Calculated properties

Q: What does HSE06 give for Ge substituting for Te (4-fold site) in Ga2Te5 (I4/m) (1 in 20)?
A: The substitution energy is 0.54 eV.

Q: What does BLYP give for the (100) surface of Sc2In2GaN5 (C2/m) (4.6 Å film)?
A: The calculated band gap is 0.00 eV.

Task: estimate the HSE06 result for a neutral missing Sr atom in tetragonal As3 Cu4 Ge1 Sr2 (P-4m2) (30 atoms/cell).
Answer: density of states within about 0.4 eV of the Fermi level 0.291 states/eV per atom

Q: What does PET-MAD-S 1.6 (machine-learned potential) give for tetragonal Ru3 Si2 Zn1 (P4/mmm)?
A: The shear modulus (Hill average) is 110.3 GPa, the Young's modulus (Hill average) is 282.0 GPa, the elastic constant C11 is 380.9 GPa, the elastic constant C12 is 143.4 GPa, the elastic constant C13 is 126.8 GPa and the elastic constant C33 is 351.8 GPa.

Task: estimate the HSE06 result for monoclinic Bi1 S4 Sc1 Tl2 (P2/m).
Answer: calculated widest gap near the Fermi level 1.190 eV and calculated gap between filled and empty levels 1.190 eV

Task: estimate the r2SCAN+rVV10 result for orthorhombic Ge1 Se1 Te1 (Pmm2).
Answer: density of states within about 0.2 eV of the Fermi level 0.276 states/eV per atom and mean Fermi velocity 5.042 10⁵ m/s

Q: What does r2SCAN give for a neutral Mg-on-Pd antisite defect in rhombohedral Ag2 Mg4 Pd1 (R-3m) (28-site supercell, all Δμ = 0 relative to the elemental phases)?
A: The formation energy is 1.52 eV.

Task: estimate the TASK result for a neutral Au vacancy in Sr2AuSb (Fm-3m) (32-atom cell) (remark: doubtful).
Answer: net spin moment of the cell 1.002 μB

Task: estimate the r2SCAN+SOC result for LuRhSn (P31m).
Answer: density of states within about 0.4 eV of the Fermi level 0.519 states/eV per atom

Q: What does r2SCAN give for Cl substituting for Se (site 2 of 2) in Sc4Se3S (Cmmm) (1 in 12)?
A: The substitution energy is 1.08 eV.

Task: estimate the HSE06 result for a neutral Au vacancy (site 3 of 5) in Au12AgZn3 (P4/mmm) (32-atom cell, from the pure elements) (remark: doubtful: it includes the strain energy of another functional's geometry).
Answer: formation energy 0.52 eV

Q: What does PBEsol give for SnGeSi5C3 (Cm)?
A: The formation energy is 0.26 eV/atom.

Q: What does r2SCAN give for a neutral Cu interstitial in Ba3NiSb2O9 (P-3m1) (30-atom cell) (remark: doubtful: the moment doesn't fit the electron count, so bands are partly filled on this k-mesh)?
A: The net spin moment of the cell is 3.121 μB and the largest spin moment on one atom is 1.693 μB.

Task: estimate the AM05 result for hexagonal As1 C2 P1 Ti4 (P-6m2).
Answer: density of states within about 0.4 eV of the Fermi level 0.538 states/eV per atom

Q: What does SG4 give for Pb substituting for Ti in Ti2GaN (P63/mmc) (1 in 16)?
A: The density of states within about 0.4 eV of the Fermi level is 0.456 states/eV per atom.

Task: estimate the HISS+SOC result for tetragonal Au1 S2 Tl1 (P4/mbm).
Answer: calculated band gap 0.99 eV

Q: What does v2-sregTM give for a (100)-oriented orthorhombic Mo2 Ta3 W1 surface (Cmmm) (11.5 Å thick film)?
A: The work function is 4.85 eV.

Task: estimate the r2SCAN+SOC result for In substituting for Au (next to 8 Au and 2 Zn) in monoclinic Au11 Ba1 Zn1 (C2/m) (In doping level: 9.09%).
Answer: density of states within about 0.4 eV of the Fermi level 0.249 states/eV per atom

Q: What does PET-OMat-S (machine-learned potential) give for V4Fe5Al (P4/mmm)?
A: The volume is 11.8 Å³/atom.

Task: estimate the r2SCAN result for a neutral W-on-Ti antisite defect (14-fold site) in trigonal Ti2 V5 W5 (P3m1) (36 atoms/cell).
Answer: density of states within about 0.4 eV of the Fermi level 1.062 states/eV per atom

Task: estimate the optB88-vdW result for a neutral native Zn interstitial in monoclinic F5 V1 Zn1 (C2/c) (28 atoms/cell).
Answer: net spin moment of the cell 10 μB and largest spin moment on one atom 2.392 μB

Task: estimate the rev-vdW-DF2 result for a two-dimensional (2D) nanosheet of Janus SnSSe (P3m1) (1-layer) (remark: doubtful).
Answer: ionization potential 6.49 eV

Task: estimate the PBEsol+DMFT result for Cd substituting for Cu in stannite copper cobalt germanium sulfide (on 1 of 8 sublattice sites) (remark: not the ground state).
Answer: largest lasting moment of a d shell in the paramagnet 2.785 μB and largest instantaneous moment of a d shell 2.841 μB

Task: estimate the TASK result for Ca substituting for Cu (site 1 of 5) in triclinic Cu2 O4 W1 (P-1) (on 1 of 8 sublattice sites).
Answer: net spin moment of the cell 0.998 μB and largest spin moment on one atom 0.605 μB